K2TlVSe4 (potassium thallium vanadium selenide) (space group I-42m, #121) was studied in LMBJ, where its hole effective mass mh* harmonically averaged over directions equals 1.010 m₀.
ordered AlP0.75As0.25 (space group P-4m2, #115) (+1% (001) biaxial strain) was studied in GFN1-xTB (tight binding), where its lowest optical phonon frequency at Γ (imaginary shown as negative) equals 77.50 cm⁻¹.
Within DFT (PBEsol), intermetallic Ru2CuAl3 (space group Cmmm, #65) (at 2.5 GPa) (remark: without LO-TO splitting) is found to have an ω_max(Γ) of 400 cm⁻¹.
Within DFT (r2SCAN), ordered Ga0.25Al0.75As (space group P-3m1, #164) is found to have a lowest optical phonon frequency at Γ (imaginary shown as negative) of 56.95 cm⁻¹.
ordered Mg0.5Cd0.5Pt (space group I4/mmm, #139) was studied in optB88-vdW, where its mean density of states in a window of roughly ±0.2 eV centred on EF equals 0.265 states/eV per atom and its avg. Fermi velocity vF equals 10.02 10⁵ m/s.
Within hybrid DFT (HSE06), CaAgAs (calcium silver arsenide) (space group F-43m, #216) is found to have a calculated minimum direct band gap of 0.290 eV.
Heusler HfNi2Ga was studied in DFT (PBEsol) (remark: without LO-TO splitting), where its ω_max(Γ) equals 197 cm⁻¹.
Within hybrid DFT (HSE06), Y3SbTe2 (space group Immm, #71) is found to have a mean density of states in a window of roughly ±0.2 eV centred on EF of 0.399 states/eV per atom.